With PBEsol on rescaled r²SCAN geometries, we obtain for an unsupported (110) film with a thickness of 0.42 nm, made of OsAl (space group Pm-3m) (2-monolayer film, J ∥ [001], 300 K) (remark: not checked against measurements) a ballistic electrical conductance per unit width with a rigid -0.2 eV shift of the Fermi level of 8.34 G₀/nm, a ballistic electrical conductance per unit width with a rigid -0.1 eV shift of the Fermi level of 8.29 G₀/nm, a ballistic electrical conductance per unit width with a rigid +0.1 eV shift of the Fermi level of 8.18 G₀/nm and a ballistic electrical conductance per unit width with a rigid +0.2 eV shift of the Fermi level of 7.51 G₀/nm. With r2SCAN, we obtain for a free-standing 3.1 nm thick (0001) film of Al3Ir (space group P63/mmc) (24 atomic layers, both faces Al-terminated and cut 1.32 Å above the next Al/Ir layer, 300 K, current along [11-20]) (remark: not checked against measurements; magnetic here, unlike the bulk, perhaps spuriously) a ballistic Landauer conductance per width of 11.2 G₀/nm, an area-specific ballistic conductance G_bal/A of 0.282 ×10¹⁵ S/m², an area-normalized ballistic conductance relative to bulk of 1.20, a ratio of electrical conductivity to that of the bulk for a common constant relaxation time of 1.33 and a majority-spin fraction of the ballistic conductance of 58 %. Calculations on an unsupported (100) film with a thickness of 1.16 nm, made of trimolybdenum silicide (Mo3Si) (space group Pm-3n) (transport at 300 K along the in-plane <100> axis of higher resistivity, slab of 9 atomic layers ending in Mo/Si planes on both sides) with PBEsol on rescaled r²SCAN geometries (remark: not checked against measurements) yield a ballistic electrical conductance per unit width with a rigid -0.2 eV shift of the Fermi level of 9.85 G₀/nm, a ballistic electrical conductance per unit width with a rigid -0.1 eV shift of the Fermi level of 10.8 G₀/nm, a ballistic electrical conductance per unit width with a rigid +0.1 eV shift of the Fermi level of 10.5 G₀/nm and a ballistic electrical conductance per unit width with a rigid +0.2 eV shift of the Fermi level of 10.4 G₀/nm. With RPBE on rescaled r²SCAN geometries, we obtain for an unsupported (112) film with a thickness of 0.68 nm, made of niobium arsenide (NbAs) (space group I4_1md) (6 atomic layers thick, different top and bottom surfaces, ordered adsorption of H (3.2 atoms/nm²) on the Nb-terminated top only, conduction along [1-10] at 300 K) (remark: not checked against measurements; functionals differ widely on its moments; very sensitive to the Fermi level) a ballistic electrical conductance per unit width with a rigid -0.2 eV shift of the Fermi level of 1.75 G₀/nm, a ballistic electrical conductance per unit width with a rigid -0.1 eV shift of the Fermi level of 1.56 G₀/nm, a ballistic electrical conductance per unit width with a rigid +0.1 eV shift of the Fermi level of 1.60 G₀/nm and a ballistic electrical conductance per unit width with a rigid +0.2 eV shift of the Fermi level of 2.59 G₀/nm. With RPBE on rescaled r²SCAN geometries, we obtain for an unsupported (11-20) film with a thickness of 1.05 nm, made of Pd2Al3 (space group P-3m1) (5-monolayer film, J ∥ [0001], 300 K) (remark: not checked against measurements) a ballistic electrical conductance per unit width with a rigid -0.2 eV shift of the Fermi level of 8.13 G₀/nm, a ballistic electrical conductance per unit width with a rigid -0.1 eV shift of the Fermi level of 7.20 G₀/nm, a ballistic electrical conductance per unit width with a rigid +0.1 eV shift of the Fermi level of 6.22 G₀/nm and a ballistic electrical conductance per unit width with a rigid +0.2 eV shift of the Fermi level of 6.12 G₀/nm. With PBEsol on rescaled r²SCAN geometries, we obtain for an unsupported (110) film with a thickness of 1.31 nm, made of Ru2Al3 (space group I4/mmm) (6-monolayer film, J ∥ [1-10], 300 K) (remark: not checked against measurements) a ballistic electrical conductance per unit width with a rigid -0.2 eV shift of the Fermi level of 9.17 G₀/nm, a ballistic electrical conductance per unit width with a rigid -0.1 eV shift of the Fermi level of 8.08 G₀/nm, a ballistic electrical conductance per unit width with a rigid +0.1 eV shift of the Fermi level of 6.79 G₀/nm and a ballistic electrical conductance per unit width with a rigid +0.2 eV shift of the Fermi level of 5.37 G₀/nm. Calculations on an unsupported (111) film with a thickness of 1.39 nm, made of titanium aluminide (TiAl) (space group P4/mmm) (hkl and uvw in the 4-atom cell basis, number of atomic layers = 6, temperature 300 K, transport direction [11-2]) with PBEsol on rescaled r²SCAN geometries (remark: not checked against measurements; a lower magnetic state may have been missed) yield a ballistic Landauer conductance per width of 8.58 G₀/nm, an area-specific ballistic conductance G_bal/A of 0.482 ×10¹⁵ S/m², an area-normalized ballistic conductance relative to bulk of 0.573, a ratio of electrical conductivity to that of the bulk for a common constant relaxation time of 0.359 and a majority-spin fraction of the ballistic conductance of 55 %. Calculations on an unsupported (112) film with a thickness of 1.83 nm, made of diplatinum silicide (Pt2Si) (space group I4/mmm) (9-monolayer film, J ∥ [11-1], 300 K) with RPBE on rescaled r²SCAN geometries (remark: not checked against measurements) yield a ballistic electrical conductance per unit width with a rigid -0.2 eV shift of the Fermi level of 11.7 G₀/nm, a ballistic electrical conductance per unit width with a rigid -0.1 eV shift of the Fermi level of 11.8 G₀/nm, a ballistic electrical conductance per unit width with a rigid +0.1 eV shift of the Fermi level of 13.6 G₀/nm and a ballistic electrical conductance per unit width with a rigid +0.2 eV shift of the Fermi level of 13.6 G₀/nm. Calculations on an unsupported (100) film with a thickness of 1.73 nm, made of nickel (Ni) (space group Fm-3m) (10-monolayer film, J ∥ [001], 300 K) with RPBE on rescaled PBEsol geometries (remark: not checked against measurements; a lower magnetic state may have been missed) yield a ballistic electrical conductance per unit width with a rigid -0.2 eV shift of the Fermi level of 33.0 G₀/nm, a ballistic electrical conductance per unit width with a rigid -0.1 eV shift of the Fermi level of 34.0 G₀/nm, a ballistic electrical conductance per unit width with a rigid +0.1 eV shift of the Fermi level of 33.9 G₀/nm and a ballistic electrical conductance per unit width with a rigid +0.2 eV shift of the Fermi level of 28.1 G₀/nm. With PBEsol on rescaled r²SCAN geometries, we obtain for an unsupported (111) film with a thickness of 0.65 nm, made of Al2Sc (space group Fd-3m) (5-atomic-layer slab, both surfaces Al-terminated, unrelaxed spacing of 1.64 Å to the subsurface Sc layer, T = 300 K, transport along [10-1]) (remark: not checked against measurements; very sensitive to the Fermi level) a ballistic electrical conductance per unit width with a rigid -0.2 eV shift of the Fermi level of 5.54 G₀/nm, a ballistic electrical conductance per unit width with a rigid -0.1 eV shift of the Fermi level of 6.02 G₀/nm, a ballistic electrical conductance per unit width with a rigid +0.1 eV shift of the Fermi level of 2.82 G₀/nm and a ballistic electrical conductance per unit width with a rigid +0.2 eV shift of the Fermi level of 2.73 G₀/nm. Calculations on a free-standing 0.63 nm thick (01-12) film of Pt2Al3 (space group P-3m1) (9 atomic layers, 300 K, current along [01-1-1]) with PBEsol + non-self-consistent spin-orbit coupling on rescaled r²SCAN geometries (remark: not checked against measurements) yield a ballistic electrical conductance per unit width with a rigid -0.2 eV shift of the Fermi level of 3.48 G₀/nm, a ballistic electrical conductance per unit width with a rigid -0.1 eV shift of the Fermi level of 3.42 G₀/nm, a ballistic electrical conductance per unit width with a rigid +0.1 eV shift of the Fermi level of 2.69 G₀/nm and a ballistic electrical conductance per unit width with a rigid +0.2 eV shift of the Fermi level of 2.11 G₀/nm. With PBEsol on rescaled r²SCAN geometries, we obtain for an unsupported (101) film with a thickness of 1.88 nm, made of Os2Al3 (space group I4/mmm) (31 atomic layers, symmetric Al termination, as-cut d12 = 0.59 Å to the subsurface Al layer, T = 300 K, I ∥ [010]) (remark: not checked against measurements; functionals differ widely on its moments) a ballistic Landauer conductance per width of 14.4 G₀/nm, an area-specific ballistic conductance G_bal/A of 0.594 ×10¹⁵ S/m², an area-normalized ballistic conductance relative to bulk of 1.06 and a ratio of electrical conductivity to that of the bulk for a common constant relaxation time of 0.762. Calculations on an unsupported (111) film with a thickness of 1.09 nm, made of triniobium aluminide (Nb3Al) (space group Pm-3n) (15 atomic planes, both outermost planes Al, [1-21] transport at 300 K) with PBEsol + non-self-consistent spin-orbit coupling on rescaled r²SCAN geometries (remark: not checked against measurements) yield a ballistic Landauer conductance per width of 3.21 G₀/nm, an area-specific ballistic conductance G_bal/A of 0.230 ×10¹⁵ S/m², an area-normalized ballistic conductance relative to bulk of 0.245 and a ratio of electrical conductivity to that of the bulk for a common constant relaxation time of 0.112. Calculations on an unsupported (0001) film with a thickness of 2.99 nm, made of ruthenium metal (Ru) (space group P6_3/mmc) (14-atomic-layer slab, ordered H adsorption on the top side at a coverage of 7.9 × 10¹⁴ atoms/cm², conduction along [11-20] at 300 K) with r2SCAN (remark: not checked against measurements) yield a ballistic electrical conductance per unit width with a rigid -0.2 eV shift of the Fermi level of 49.1 G₀/nm, a ballistic electrical conductance per unit width with a rigid -0.1 eV shift of the Fermi level of 51.4 G₀/nm, a ballistic electrical conductance per unit width with a rigid +0.1 eV shift of the Fermi level of 54.6 G₀/nm and a ballistic electrical conductance per unit width with a rigid +0.2 eV shift of the Fermi level of 55.4 G₀/nm. Calculations on an unsupported (111) film with a thickness of 0.68 nm, made of platinum (Pt) (space group Fm-3m) (3-atomic-layer slab, ordered H adsorption on the top side at a coverage of 7.5 × 10¹⁴ atoms/cm², conduction along [10-1] at 300 K) with PBEsol + non-self-consistent spin-orbit coupling (remark: not checked against measurements) yield a ballistic Landauer conductance per width of 11.3 G₀/nm, an area-specific ballistic conductance G_bal/A of 1.29 ×10¹⁵ S/m², an area-normalized ballistic conductance relative to bulk of 0.731, a ratio of electrical conductivity to that of the bulk for a common constant relaxation time of 0.575 and a ballistic conductance ratio G/G_clean (same crystallographic direction) of 0.805. Calculations on an unsupported (100) film with a thickness of 0.73 nm, made of PtAl (space group P2_13) (6 atomic layers, Al/Pt termination on both surfaces, each cut 0.92 Å above the next Al/Pt layer, ordered N adlayer on the top surface at 4.2 atoms/nm², T = 300 K, transport along the lower-conductance in-plane <100> direction) with PBEsol on rescaled r²SCAN geometries (remark: not checked against measurements) yield a ballistic electrical conductance per unit width with a rigid -0.2 eV shift of the Fermi level of 2.73 G₀/nm, a ballistic electrical conductance per unit width with a rigid -0.1 eV shift of the Fermi level of 2.50 G₀/nm, a ballistic electrical conductance per unit width with a rigid +0.1 eV shift of the Fermi level of 3.34 G₀/nm and a ballistic electrical conductance per unit width with a rigid +0.2 eV shift of the Fermi level of 2.86 G₀/nm. With RPBE on rescaled r²SCAN geometries, we obtain for an unsupported (110) film with a thickness of 1.12 nm, made of tungsten (W) (space group Im-3m) (5-atomic-layer slab, ordered O adsorption on the top side at a coverage of 7 × 10¹⁴ atoms/cm², conduction along [001] at 300 K) (remark: not checked against measurements) a ballistic electrical conductance per unit width with a rigid -0.2 eV shift of the Fermi level of 11.1 G₀/nm, a ballistic electrical conductance per unit width with a rigid -0.1 eV shift of the Fermi level of 10.7 G₀/nm, a ballistic electrical conductance per unit width with a rigid +0.1 eV shift of the Fermi level of 12.0 G₀/nm and a ballistic electrical conductance per unit width with a rigid +0.2 eV shift of the Fermi level of 11.6 G₀/nm. With RPBE on rescaled r²SCAN geometries, we obtain for an unsupported (100) film with a thickness of 1.12 nm, made of tantalum monocarbide (TaC) (space group Fm-3m) (5-monolayer film, J ∥ [001], 300 K) (remark: not checked against measurements) a ballistic electrical conductance per unit width with a rigid -0.2 eV shift of the Fermi level of 13.5 G₀/nm, a ballistic electrical conductance per unit width with a rigid -0.1 eV shift of the Fermi level of 13.8 G₀/nm, a ballistic electrical conductance per unit width with a rigid +0.1 eV shift of the Fermi level of 13.7 G₀/nm and a ballistic electrical conductance per unit width with a rigid +0.2 eV shift of the Fermi level of 13.7 G₀/nm. Calculations on an unsupported (0001) film with a thickness of 3.02 nm, made of molybdenum phosphide (MoP) (space group P-6m2) (19 atomic planes, Mo termination on each side, ordered F adsorption on the top surface at 5.5 atoms nm⁻², [1-100] transport at 300 K) with RPBE on rescaled r²SCAN geometries (remark: not checked against measurements) yield a ballistic electrical conductance per unit width with a rigid -0.2 eV shift of the Fermi level of 22.7 G₀/nm, a ballistic electrical conductance per unit width with a rigid -0.1 eV shift of the Fermi level of 22.7 G₀/nm, a ballistic electrical conductance per unit width with a rigid +0.1 eV shift of the Fermi level of 21.4 G₀/nm and a ballistic electrical conductance per unit width with a rigid +0.2 eV shift of the Fermi level of 20.8 G₀/nm. With r²SCAN on rescaled PBEsol geometries, we obtain for a free-standing 0.79 nm thick (0001) film of Co (space group P63/mmc) (4 atomic layers, with 9.6 O atoms/nm² adsorbed in an ordered layer on the top face, 300 K, current along [1-100]) (remark: not checked against measurements) a ballistic electrical conductance per unit width with a rigid -0.2 eV shift of the Fermi level of 8.01 G₀/nm, a ballistic electrical conductance per unit width with a rigid -0.1 eV shift of the Fermi level of 8.24 G₀/nm, a ballistic electrical conductance per unit width with a rigid +0.1 eV shift of the Fermi level of 8.66 G₀/nm and a ballistic electrical conductance per unit width with a rigid +0.2 eV shift of the Fermi level of 9.07 G₀/nm. With r2SCAN, we obtain for an unsupported (010) film with a thickness of 2.43 nm, made of hafnium disilicide (HfSi2) (space group Cmcm) (16-atomic-layer slab, both surfaces Si-terminated, unrelaxed spacing of 2.10 Å to the subsurface Hf layer, T = 300 K, transport along [001]) (remark: not checked against measurements) a ballistic Landauer conductance per width of 13.8 G₀/nm, an area-specific ballistic conductance G_bal/A of 0.440 ×10¹⁵ S/m², an area-normalized ballistic conductance relative to bulk of 1.05 and a ratio of electrical conductivity to that of the bulk for a common constant relaxation time of 0.986. With r2SCAN, we obtain for an unsupported (10-10) film with a thickness of 0.48 nm, made of rhenium (Re) (space group P6_3/mmc) (4 atomic layers, both surfaces Re-terminated and cleaved 0.80 Å above the next layer, T = 300 K, transport along [1-210]) (remark: not checked against measurements) a ballistic electrical conductance per unit width with a rigid -0.2 eV shift of the Fermi level of 9.12 G₀/nm, a ballistic electrical conductance per unit width with a rigid -0.1 eV shift of the Fermi level of 9.30 G₀/nm, a ballistic electrical conductance per unit width with a rigid +0.1 eV shift of the Fermi level of 8.86 G₀/nm and a ballistic electrical conductance per unit width with a rigid +0.2 eV shift of the Fermi level of 8.63 G₀/nm. With r2SCAN, we obtain for an unsupported (10-11) film with a thickness of 1.13 nm, made of niobium disilicide (NbSi2) (space group P6_222) (29 atomic layers, symmetric Si termination, as-cut d12 = 0.67 Å to the subsurface Si layer, T = 300 K, I ∥ [1-210]) (remark: not checked against measurements; partly reconstructed from the ideal cut) a ballistic electrical conductance per unit width with a rigid -0.2 eV shift of the Fermi level of 2.18 G₀/nm, a ballistic electrical conductance per unit width with a rigid -0.1 eV shift of the Fermi level of 2.00 G₀/nm, a ballistic electrical conductance per unit width with a rigid +0.1 eV shift of the Fermi level of 2.78 G₀/nm and a ballistic electrical conductance per unit width with a rigid +0.2 eV shift of the Fermi level of 2.75 G₀/nm. Calculations on an unsupported (111) film with a thickness of 0.87 nm, made of titanium disilicide (TiSi2) (space group Fddd) (a the shortest and c the longest lattice parameter, 14-atomic-layer film, Si-terminated top and bottom by a cut 0.28 Å above the next Si layer, H coverage of 4.4 atoms/nm² as an ordered layer on the top face, temperature 300 K, transport direction [1-10]) with r2SCAN (remark: not checked against measurements) yield a ballistic electrical conductance per unit width with a rigid -0.2 eV shift of the Fermi level of 3.93 G₀/nm, a ballistic electrical conductance per unit width with a rigid -0.1 eV shift of the Fermi level of 3.89 G₀/nm, a ballistic electrical conductance per unit width with a rigid +0.1 eV shift of the Fermi level of 3.49 G₀/nm and a ballistic electrical conductance per unit width with a rigid +0.2 eV shift of the Fermi level of 2.96 G₀/nm.